formula & symmetry & functional & remark & energy of formation [eV per atom] \\
\hline
orthorhombic ZrBaS$_{3}$ & No. 65 & DFT (LDA) & doubtful: it includes the strain energy of another functional's geometry & -1.9 \\
tetragonal Zn$_{2}$Ag$_{4}$Y & No. 139 & PET-OMat-S (machine-learned potential) & - & -0.2 \\
rhombohedral IrSrGe$_{2}$ & No. 166 & DFT (PBEsol) & - & -0.6 \\
tetragonal Al$_{2}$VHf & No. 123 & DFT (PBEsol) & - & -0.2 \\
Hf2Nb2Al3 & P6/mmm & PET-OMat-S (machine-learned potential) & - & -0.2 \\
hexagonal AlFrTe$_{2}$ & No. 194 & DFT (PBEsol) & - & -0.6 \\
tetragonal MnAuCuGeSe$_{4}$ & No. 82 & vdW-DF2 & - & -0.3 \\
YAlSi & P-6m2 & PET-OMat-S (machine-learned potential) & - & -0.6 \\
hexagonal CuHfGe & No. 194 & DFT (r2SCAN) & - & -0.5 \\
V2AuC & R-3m & DFT (LDA) & doubtful: it includes the strain energy of another functional's geometry & -0.4 \\
hexagonal AlCuNb & No. 194 & DFT (r2SCAN) & - & -0.2 \\
tetragonal PtNiMo$_{2}$Ti$_{8}$ & No. 139 & r2SCAN+rVV10 & - & -0.3 \\
rhombohedral Zn$_{2}$HgMg$_{2}$O$_{5}$ & No. 160 & BEEF-vdW & - & -1.7 \\
monoclinic Ge$_{4}$S$_{5}$Se$_{3}$ & No. 6 & HSE06+D3(BJ) & - & -0.3 \\
orthorhombic Y$_{2}$OS$_{2}$ & No. 72 & DFT (LDA) & doubtful: it includes the strain energy of another functional's geometry & -2.9 \\
rhombohedral PtRu$_{3}$Sc$_{2}$ & No. 166 & hybrid DFT (HSE06) & - & -0.6 \\